Calculated properties

Compound & Symmetry & System & Theory & Remark & Result \\
\hline
c-indium oxide & - & W at an interstitial site (W(i)) & r²SCAN & this charge state isn't settled & nearest-neighbour distance d_NN of W (neighbour: O), charge +6 1.87 Å; nearest-neighbour distance d_NN of W (neighbour: O), charge +5 1.91 Å; nearest-neighbour distance d_NN of W (neighbour: O), charge +4 1.92 Å \\
monoclinic ZrO2 & P21/c & interstitial W & r²SCAN & - & nearest-neighbour distance d_NN of W (neighbour: O), charge 0 2.10 Å \\